Crystal & Symmetry & Case & Method & Remark & A$_{iso}$(¹¹⁵In) [MHz] & Anisotropic ¹¹⁵In hyperfine interaction constant b (A∥ = a + 2b) [MHz] \\
\hline
cubic In$_{2}$O$_{3}$ & - & $\mathrm{Be_{In}}$ defect, charge +1, spin 1, on the In site with 6 O at a mean 2.19 Å, about C1 symmetry, nucleus: In with 6 O at 2.11 to 2.20 Å, 2.17 Å from the atom with the most spin & DD-PBE0 on HSE06 geometries & a lower, rearranged state exists; the isotropic part lacks core polarization & -59.6 & -1.78 \\
InGaZnO$_{4}$ & #10 & $\mathrm{Re_{Ga}}$ defect, Ga and Zn ordered in rows, charge +2, spin 1, about Cs symmetry, nucleus: In with 6 O at 2.15 to 2.31 Å, 3.69 Å from the atom with the most spin & PBEsol on HSE06 geometries & the isotropic part lacks core polarization & 49.3 & 2.39 \\